Calculated properties

monoclinic Al₂Ga₃P₂Sb₃ (Cm, no. 8) by DFT (PBEsol) → computed widest gap near the Fermi level 0.527 eV, computed gap between filled and empty levels 0.527 eV
CeTeCl, (001) film, ca. 8 Å thick, outermost tellurium exchanged for selenium by DFT (PBEsol) → mean distance to the nearest neighbour 3.032 Å, height between the outermost atoms 5.540 Å, distance from a replaced site to the nearest atom of the rest of the film 3.224 Å
monoclinic Zn₆CuRuCa₂ (C2/m, no. 12) by MS-B86bl → density of states within about 0.4 eV of the Fermi level 0.416 states/eV per atom
triclinic bismuth tantalate, substitutional hafnium on the bismuth site (HfBi) (site 2 of 2), 1/4 substitution by r2SCAN+D3(BJ)-ATM → substitution energy -4.33 eV
tetragonal In₃AuPd₁₂ (P4/mmm, no. 123), neutral palladium vacancy (VPd) (site 3 of 5), supercell size: 32 atoms, reference: pure elements by BEEF-vdW (remark: doubtful: it includes the strain energy of another functional's geometry) → defect formation energy 0.81 eV
tetragonal CrNa₂KO₄ (I4̄2m, no. 121), (100) facet, d_slab = 11.5 Å by r2SCAN meta-GGA → electron affinity 3.79 eV
tetragonal ordered PbS₀.₈Se₀.₂ (I4/m, no. 87) by DFT (PBEsol) → bulk modulus 59 GPa
tetragonal MnSr₂TeO₆ (I4/m, no. 87), (100) facet, d_slab = 11.2 Å by HISS (remark: not the ground state) → net moment 0.40 μB per atom
trigonal SnCu₂P₂ (P3̄m1, no. 164), (112̄0) facet, d_slab = 3.8 Å by optPBE-vdW → density of states within about 0.2 eV of the Fermi level 0.601 states/eV per atom
monoclinic NiCo₈Zr₃ (Cm, no. 8), neutral cobalt vacancy (VCo) (site 2 of 4), supercell size: 36 atoms, reference: pure elements by r2SCAN meta-GGA → defect formation energy 2.01 eV
tetragonal La₅Mg₄Ca (P4/mmm, no. 123), (110) facet, d_slab = 11.1 Å by HSE06 hybrid DFT (remark: doubtful) → density of states within about 0.2 eV of the Fermi level 0.928 states/eV per atom
Mg2Ni3Si (R-3m), neutral Mg vacancy, 24-atom cell by DFT-LDA (remark: doubtful: the cell isn't fully relaxed) → density of states within about 0.4 eV of the Fermi level 0.504 states/eV per atom